compound; symmetry; system; method; electron work function [eV]; measured
C40 TaGe2; -; (10-10) face, terminated by 2 Ge, with Ge beneath; DFT (r2SCAN); 4.68; -
Sc-Fe-Ga compound Sc6FeGa2; #189; (0001) face, Sc3Fe-terminated, with Sc3Ga2 beneath; DFT (r2SCAN); 2.93; -
Sr2Mn3Bi2O2 (strontium manganese bismuth oxide); #139; (001) face, Sr-terminated, with MnO2 beneath; DFT (r2SCAN); 2.71; -
Cu3AsSe3S; #8; (20-1) face, Cu2SeS-terminated, with AsSe2 beneath; DFT (r2SCAN); 5.56; -
NbNi4P16 (niobium nickel phosphide); #15; (001) face, terminated by half a layer of Nb, with P beneath; DFT (r2SCAN); 4.32; -
δ′-NbN; P63/mmc; (10-11) surface, ending in N over Nb; DFT (r2SCAN); 4.33; NbN (phase not stated): work function = 3.92 eV
Zr2CuSi4 (zirconium copper silicide); #63; (001) face, Zr2CuSi4-terminated, with Zr2CuSi4 beneath; DFT (r2SCAN); 4.37; -
SrIrGe3 (strontium iridium germanide); #107; (101) face, Sr-terminated, with Ge and Ir beneath; DFT (r2SCAN); 2.24; -
Co3Al2Si; P4/mmm; (001) surface, ending in half a plane of Si over Co; DFT (r2SCAN); 4.68; -
Li23Sr6; Fm-3m; (110) surface, ending in Li11Sr2 over 2 Li; DFT (r2SCAN); 3.00; -
V-Cr-Mn compound V6CrMn; #38; (011) face, terminated by 2 V, with VMn beneath; DFT (r2SCAN); 3.89; -
In3Se2 (indium selenide); #43; (010) face, In-terminated, with Se beneath; r²SCAN+rVV10; 4.71; -
Zr2NiPdCu2In2; #115; (100) face, ZrNiCuIn-terminated, with ZrPdCuIn beneath; DFT (r2SCAN); 4.04; -
Ba-La-Pd-Sn compound BaLaPd4Sn2; #187; (0001) face, Ba-terminated, with Pd beneath; DFT (r2SCAN); 2.57; -
BiPdSe (bismuth palladium selenide); #198; (100) face, BiSe-terminated, with Pd beneath; DFT (r2SCAN); 4.58; -
B11 ZrAg; #129; (101) face, terminated by half a layer of Zr, with Ag beneath; DFT (r2SCAN); 3.58; -